{"formula": "gas-phase reaction HfI4 + Si(OH)3(Si(OH)3) → Hf(Si(OH)3)I3 + SiI(OH)3", "case": "second reactant: a molecular model of an oxygen vacancy, which is an Si-Si bond; surface modeled: silica", "xc": "ωB97M-V//ωB97X-D3(BJ)", "remark": "not checked against measurements; the saddle lies below the separated products; another of the model's groups binds in the highest saddle, which may lie too low", "enthalpy barrier at 298 K with respect to the free reactants on the singlet potential energy surface [kJ mol⁻¹]": 43.7}
{"formula": "gas-phase oxidative insertion of Rh(cod)(acac) into Si2H6 to form Rh(SiH3)2(cod)(acac)", "case": "acac: acetylacetonate, cod: 1,5-cyclooctadiene", "xc": "PBE0-D3(BJ)//ωB97X-D3(BJ)", "remark": "the same calculation in ωB97M-V missed its lab check on activation energies", "enthalpy barrier at 298 K with respect to the free reactants on the singlet potential energy surface [kJ mol⁻¹]": 42.7}
{"formula": "gas-phase reaction AlMe2(nPr) → AlHMe2 + propene", "xc": "ωB97M-V//PBE0-D3(BJ)", "remark": "this method missed its lab check", "Δ‡H at 298 K (one step) [kJ mol⁻¹]": 116.6, "G_TS − G_reactants at 298 K and 1 bar, single step [kJ mol⁻¹]": 124, "G_TS − G_reactants at 500 K and 1 bar, single step [kJ mol⁻¹]": 127, "G_TS − G_reactants at 700 K and 1 bar, single step [kJ mol⁻¹]": 129}
{"formula": "gas-phase reaction WCl5 + Si(OH)(NH2)3 → W(OSi(NH2)3)Cl4 + HCl", "case": "second reactant: a molecular model of a silanol on nitride; surface modeled: silicon nitride", "xc": "r2SCAN-D4//ωB97X-D3(BJ)", "remark": "not checked against measurements; strong spin-orbit coupling is left out", "enthalpy of activation at 298 K (doublet pathway, from separated reactants) [kJ mol⁻¹]": -35.5}
{"formula": "gas-phase reaction BH2(NEt2) → BH + HNEt2", "xc": "r2SCAN-D4//PBE0-D3(BJ)", "remark": "not checked against measurements; the saddle lies below the separated products; the program warned about an electronic state", "Δ‡H at 298 K (one step) [kJ mol⁻¹]": 427.6}
{"formula": "protolytic cleavage of a ligand from MoCl5 by HN(CH3)2 yielding Mo(N(CH3)2)Cl4 and HCl in the gas phase", "xc": "r2SCAN-D4//ωB97X-D3(BJ)", "remark": "the same calculation in ωB97M-V missed its lab check on activation energies", "enthalpy of activation at 298 K (doublet pathway, from separated reactants) [kJ mol⁻¹]": 4.6}
{"formula": "gas-phase reaction HfI4 + cyclo[OSiH2OSiH2OSiH2OSiH2] → Hf(OSiH2OSiH2OSiH2OSiH2I)I3", "case": "second reactant: a molecular model of a siloxane ring of four Si; surface modeled: silica", "xc": "PW6B95-D3(BJ)//ωB97X-D3(BJ)", "remark": "not checked against measurements; another of the model's groups binds in the highest saddle, which may lie too low", "enthalpy barrier at 298 K with respect to the free reactants on the singlet potential energy surface [kJ mol⁻¹]": 14.8}
{"formula": "gas-phase reaction WCl5 + SiH(OSiH3)3 → W(Si(OSiH3)3)Cl4 + HCl", "case": "second reactant: a molecular model of a hydride; surface modeled: silica", "xc": "PW6B95-D3(BJ)//ωB97X-D3(BJ)", "remark": "not checked against measurements; another of the model's groups binds in the highest saddle, which may lie too low; strong spin-orbit coupling is left out", "enthalpy of activation at 298 K (doublet pathway, from separated reactants) [kJ mol⁻¹]": 80.4}
{"formula": "the gas-phase reaction CH3C(O)OH + Si(OCH3)(OSiH3)3 → Si(OH)(OSiH3)3 + CH3OC(CH3)O", "case": "second reactant: a molecular model of a methoxy group; surface modeled: silica", "xc": "PW6B95-D3(BJ)//ωB97X-D3(BJ)", "remark": "not checked against measurements", "enthalpy barrier at 298 K with respect to the free reactants on the singlet potential energy surface [kJ mol⁻¹]": 235.4}
{"formula": "gas-phase reaction Ru(C2H5)Cp(CO) + cyclo[NHSiH2NHSiH2] → RuH(cyclo[NSiH2NHSiH2])(C2H5)Cp(CO)", "case": "second reactant: a molecular model of a silazane ring of two Si; surface modeled: silicon nitride", "xc": "PBE0-D3(BJ)//ωB97X-D3(BJ)", "remark": "not checked against measurements; a structure keeps a stray imaginary mode", "enthalpy barrier at 298 K with respect to the free reactants on the singlet potential energy surface [kJ mol⁻¹]": 67.8}
{"formula": "the gas-phase reaction Hf(MeCp)2Me(OMe) → Hf(MeCp)2HMe + HCHO", "xc": "ωB97M-V//PBE0-D3(BJ)", "remark": "not checked against measurements", "Δ‡H at 298 K (one step) [kJ mol⁻¹]": 235.3, "G_TS − G_reactants at 298 K and 1 bar, single step [kJ mol⁻¹]": 242, "G_TS − G_reactants at 500 K and 1 bar, single step [kJ mol⁻¹]": 244, "G_TS − G_reactants at 700 K and 1 bar, single step [kJ mol⁻¹]": 246}
{"formula": "gas-phase abstraction Ru(EtCp)(dmpd) + H → Ru(cyclo[C(CH2CH2)CHCHCHCH])(dmpd) + H2", "case": "dmpd: 2,4-dimethylpentadienyl", "xc": "r2SCAN-D4//ωB97X-D3(BJ)", "remark": "the same calculation in ωB97M-V missed its lab check on activation energies; the saddle lies below the separated products", "enthalpy of activation at 298 K (doublet pathway, from separated reactants) [kJ mol⁻¹]": 8.6}
{"formula": "gas-phase ligand-exchange reaction Ni(CH2CHCH2)2 + SiH2Cl2 → Ni(CH2CHCH2)Cl + SiH2ClCH2CHCH2", "xc": "PW6B95-D3(BJ)//ωB97X-D3(BJ)", "remark": "not checked against measurements", "enthalpy barrier at 298 K with respect to the free reactants on the singlet potential energy surface [kJ mol⁻¹]": 69.9}
{"formula": "gas-phase reaction Al(N(CH3)2)2(EtCp) → Al(cyclo[C(CHCH3)CHCHCHCH])(N(CH3)2) + HN(CH3)2", "xc": "r2SCAN+rVV10//PBE0-D3(BJ)", "remark": "the same calculation in ωB97M-V missed its lab check on main-group barriers; the saddle lies below the separated products", "one-step enthalpy of activation, 298 K [kJ mol⁻¹]": 131.5}
{"formula": "the gas-phase addition WO2Cl2 + SiH4 → W(SiH3O)(OH)Cl2", "xc": "CCSD(T)//ωB97X-D3(BJ)", "remark": "not checked against measurements; strong spin-orbit coupling is left out; its basis overbinds saddles with such heavy atoms, so the barrier is probably too low", "enthalpy barrier at 298 K with respect to the free reactants on the singlet potential energy surface [kJ mol⁻¹]": 208.1}
{"formula": "gas-phase reaction Zn(NEt2)2 + NH3 → Zn(NH2)(NEt2) + HNEt2", "xc": "ωB97M-V//PBE0-D3(BJ)", "remark": "not checked against measurements; the barrier from the reactants' complex may be much higher", "single-step enthalpy of the transition state relative to separated reactants at 298 K [kJ mol⁻¹]": 9.2, "activation Gibbs energy ΔG‡ at 298 K and 1 bar for a single step, with separated reactants as the zero of energy [kJ mol⁻¹]": 56, "activation Gibbs energy ΔG‡ at 500 K and 1 bar for a single step, with separated reactants as the zero of energy [kJ mol⁻¹]": 88, "activation Gibbs energy ΔG‡ at 700 K and 1 bar for a single step, with separated reactants as the zero of energy [kJ mol⁻¹]": 118}
{"formula": "gas-phase reaction Ge(NMe2)4 + H2S → Ge(NMe2)3(SH) + HNMe2", "xc": "PBE0-D3(BJ)", "remark": "not checked against measurements; the barrier from the reactants' complex may be much higher", "single-step enthalpy of the transition state relative to separated reactants at 298 K [kJ mol⁻¹]": 49.9, "ΔS^‡ of the elementary step at 298 K and 1 bar, vs. separated reactants [J/(mol K)]": -167}
{"formula": "gas-phase reaction Rh(allyl)3 + NH3 → Rh(allyl)2(NH2) + propene", "xc": "CCSD(T)//PBE0-D3(BJ)", "remark": "not checked against measurements; the barrier from the reactants' complex may be much higher", "single-step enthalpy of the transition state relative to separated reactants at 298 K [kJ mol⁻¹]": 148.8}
{"formula": "gas-phase ligand-exchange reaction SiH(CH3)3 + Si2H6 → SiH2(CH3)2 + CH3SiH2SiH3", "xc": "PBE0-D3(BJ)//ωB97X-D3(BJ)", "remark": "not checked against measurements", "enthalpy barrier at 298 K with respect to the free reactants on the singlet potential energy surface [kJ mol⁻¹]": 272.2}
{"formula": "gas-phase reaction ZrCp(NMe2)3 + NH3 → Zr(NH2)(NMe2)3 + CpH", "xc": "CCSD(T)//PBE0-D3(BJ)", "remark": "not checked against measurements; the barrier from the reactants' complex may be much higher", "single-step enthalpy of the transition state relative to separated reactants at 298 K [kJ mol⁻¹]": 134.3}
{"formula": "the gas-phase addition MoOCl3 + NH3 → Mo(NH2)(OH)Cl3", "xc": "r2SCAN-D4//ωB97X-D3(BJ)", "remark": "not checked against measurements", "enthalpy of activation at 298 K (doublet pathway, from separated reactants) [kJ mol⁻¹]": 83.3}
{"formula": "gas-phase reaction Se(OMe)2 + H2O → Se(OH)(OMe) + MeOH", "xc": "ωB97M-V//PBE0-D3(BJ)", "remark": "not checked against measurements; the barrier from the reactants' complex may be much higher", "single-step enthalpy of the transition state relative to separated reactants at 298 K [kJ mol⁻¹]": 114.5, "activation Gibbs energy ΔG‡ at 298 K and 1 bar for a single step, with separated reactants as the zero of energy [kJ mol⁻¹]": 161, "activation Gibbs energy ΔG‡ at 500 K and 1 bar for a single step, with separated reactants as the zero of energy [kJ mol⁻¹]": 192, "activation Gibbs energy ΔG‡ at 700 K and 1 bar for a single step, with separated reactants as the zero of energy [kJ mol⁻¹]": 223}
{"formula": "the gas-phase addition Ta((CH3)3CN)(N(CH3)2)3 + N2H4 → Ta((CH3)3CNH)(N(CH3)2)3(NH2NH)", "xc": "PW6B95-D3(BJ)//ωB97X-D3(BJ)", "remark": "not checked against measurements", "enthalpy barrier at 298 K with respect to the free reactants on the singlet potential energy surface [kJ mol⁻¹]": 56.7}
{"formula": "gas-phase reaction CHF3 → CF2 + HF", "xc": "RPBE//PBE0-D3(BJ)", "remark": "the same calculation in ωB97M-V missed its lab check on main-group barriers", "one-step enthalpy of activation, 298 K [kJ mol⁻¹]": 249.3}